Simulation summary

Compound, Symmetry, Functional, Result
rhombohedral Am6WO12, No. 148, r2SCAN, electron occupation of the 6d subshell per americium atom 1.1; occupied Am 6d band centre relative to the VBM -4.89 eV; electron occupation of the 5f subshell per americium atom 6.3; occupied Am 5f band centre relative to the VBM -0.93 eV; electron occupation of the 5d subshell per tungsten atom 3.1; occupied W 5d band centre relative to the VBM -6.62 eV
trigonal EuCoTeO6, No. 163, r2SCAN+U, electron occupation of the 5s subshell per tellurium atom 0.7; occupied Te 5s band centre relative to the VBM -9.46 eV; electron occupation of the 5p subshell per tellurium atom 1.2; occupied Te 5p band centre relative to the VBM -5.63 eV; electron occupation of the 2p subshell per oxygen atom 4.9; occupied O 2p band centre relative to the VBM -2.83 eV
Ti4Mo2C3As3, C2/c, r2SCAN, electron occupation of the 3d subshell per titanium atom 2.9; band center ε_3d − EF of occupied Ti states -2.93 eV; electron occupation of the 4d subshell per molybdenum atom 5.1; band center ε_4d − EF of occupied Mo states -3.56 eV; electron occupation of the 2p subshell per carbon atom 3.3; band center ε_2p − EF of occupied C states -4.21 eV
orthorhombic YPd2Bi, No. 59, r2SCAN, electron occupation of the 6p subshell per bismuth atom 3.5; band center ε_6p − EF of occupied Bi states -3.61 eV